Simulation summary

SrCa2Zn3 (space group P4/mmm); MACE-MPA-0 (machine-learned potential) (remark: without LO-TO splitting); highest optical phonon frequency at Γ 152 cm⁻¹
RhAg3Zn4 (space group P4/mmm, no. 123); PET-MAD-S 1.6 (machine-learned potential) (remark: without LO-TO splitting); highest optical phonon frequency at Γ 201 cm⁻¹
Hf2B3 (space group Cmcm, no. 63); PET-MAD-S 1.6 (machine-learned potential) (remark: without LO-TO splitting); highest optical phonon frequency at Γ 765 cm⁻¹
Mg3Y3Zn2Al (space group P-62m, no. 189); PET-OMat-S (machine-learned potential) (remark: doubtful: it relaxed to a cell whose proportions differ from the given one's by over 8%; without LO-TO splitting); highest optical phonon frequency at Γ 308 cm⁻¹
WReS4 (space group Pmmn, no. 59); rVV10 (remark: without LO-TO splitting); highest optical phonon frequency at Γ 376 cm⁻¹
Cd4HgSe5 (space group I-4m2); PET-OMat-S (machine-learned potential) (remark: without LO-TO splitting); highest optical phonon frequency at Γ 182 cm⁻¹
CaPdBi (space group F-43m, no. 216); PET-OMat-S (machine-learned potential) (remark: without LO-TO splitting); highest optical phonon frequency at Γ 171 cm⁻¹
Sr2Ta2O7 (space group C2/m, no. 12); PBEsol (remark: without LO-TO splitting); highest optical phonon frequency at Γ 874 cm⁻¹
Fr2TeS2 (space group Cmc21); PBEsol (remark: without LO-TO splitting); highest optical phonon frequency at Γ 328 cm⁻¹
Sc4PdNi2Zn (space group R-3m); PBEsol (remark: without LO-TO splitting); highest optical phonon frequency at Γ 252 cm⁻¹
MoCoNi2 (space group I4/mmm, no. 139); EAM (force field) (remark: without LO-TO splitting); highest optical phonon frequency at Γ 288 cm⁻¹
BaLaTe2 (space group R-3m); MACE-MPA-0 (machine-learned potential) (remark: without LO-TO splitting); highest optical phonon frequency at Γ 116 cm⁻¹
Sc2Te3 (space group P2_1/m, no. 11); PBEsol (remark: without LO-TO splitting); highest optical phonon frequency at Γ 265 cm⁻¹
Zr4Al (space group I4/m, no. 87); MACE-MPA-0 (machine-learned potential) (remark: without LO-TO splitting); highest optical phonon frequency at Γ 177 cm⁻¹
HfTi3Ga2 (space group Pmc21); PBEsol (remark: without LO-TO splitting); highest optical phonon frequency at Γ 303 cm⁻¹
Co2Ni (space group I4/mmm, no. 139); PET-OMat-S (machine-learned potential) (remark: without LO-TO splitting); highest optical phonon frequency at Γ 261 cm⁻¹
Mg4ZrAg5 (space group P4/mmm); PBEsol (remark: without LO-TO splitting); highest optical phonon frequency at Γ 236 cm⁻¹
Hf2ZrTaS8 (space group C2/m, no. 12); rVV10 (remark: without LO-TO splitting); highest optical phonon frequency at Γ 334 cm⁻¹
Zr3Mn3Ge2Si (space group P-62m); r2SCAN (remark: doubtful; without LO-TO splitting); highest optical phonon frequency at Γ 384 cm⁻¹
Sb5Se8 (space group F-43m, no. 216); MACE-MPA-0 (machine-learned potential) (remark: without LO-TO splitting); highest optical phonon frequency at Γ 185 cm⁻¹
ScBi3Se6 (space group P21/m); PET-OMAD-S (machine-learned potential) (remark: without LO-TO splitting); highest optical phonon frequency at Γ 212 cm⁻¹
Ti4Co (space group I4/m, no. 87); MEAM (force field) (remark: doubtful: it relaxed to a cell whose proportions differ from the given one's by over 8%; without LO-TO splitting); highest optical phonon frequency at Γ 322 cm⁻¹
Hg4ZnS5 (space group I-4m2, no. 119); SevenNet-0+D3(BJ) (machine-learned potential) (remark: without LO-TO splitting); highest optical phonon frequency at Γ 278 cm⁻¹
Pt2NiGe4 (space group R-3m, no. 166); MACE-MPA-0 (machine-learned potential) (remark: without LO-TO splitting); highest optical phonon frequency at Γ 229 cm⁻¹
BaPdIn (space group C2/m); PET-OMat-S (machine-learned potential) (remark: without LO-TO splitting); highest optical phonon frequency at Γ 170 cm⁻¹
Mn2Rh3Ge (space group P-3m1); MACE-MPA-0 (machine-learned potential) (remark: without LO-TO splitting); highest optical phonon frequency at Γ 241 cm⁻¹
CoPd2 (space group I4/mmm); MACE-MPA-0 (machine-learned potential) (remark: without LO-TO splitting); highest optical phonon frequency at Γ 215 cm⁻¹
LaIrGe2 (space group Cmcm, no. 63); PBEsol (remark: without LO-TO splitting); highest optical phonon frequency at Γ 254 cm⁻¹
WTi2VO8 (space group Cmmm, no. 65); PBEsol (remark: not the ground state; without LO-TO splitting); highest optical phonon frequency at Γ 738 cm⁻¹
WTiC2 (space group P31m, no. 157); PBEsol (remark: without LO-TO splitting); highest optical phonon frequency at Γ 816 cm⁻¹
Co2Cu5 (space group Immm, no. 71); MEAM (force field) (remark: without LO-TO splitting); highest optical phonon frequency at Γ 248 cm⁻¹
InGa4As5 (space group I-4m2, no. 119); SevenNet-l3i5 (machine-learned potential) (remark: without LO-TO splitting); highest optical phonon frequency at Γ 239 cm⁻¹